Simulation summary

| Formula | Space group | Functional | Result |
|---|---|---|---|
| Al8Zr3Sc | R3m | r2SCAN | stiffness coefficient c11 244 GPa; stiffness coefficient c12 48.5 GPa; stiffness coefficient c13 52.1 GPa; stiffness coefficient c33 240 GPa; stiffness coefficient c44 101 GPa; stiffness coefficient c14 5.1 GPa |
| FeLi3NaH6 | R-3m | r2SCAN | Fe–H nearest-neighbor distance 1.61 Å; Li–H nearest-neighbor distance 1.95 Å; Na–H nearest-neighbor distance 2.46 Å |
| SrGa2Se4 | I422 | r2SCAN+rVV10 shifted to the HSE06 gap | refractive index at 589 nm (E ⊥ c) 2.48; refractive index along the c axis at 589 nm 2.72 |
| SbCl5 | P21/c | r2SCAN+rVV10 | energy above the convex hull 0.0 meV/atom; cohesive energy per atom 2.47 eV per atom; D_calc 3.07 g/cc; formation energy E_f calculated with spin–orbit coupling (SOC) -0.902 eV per atom |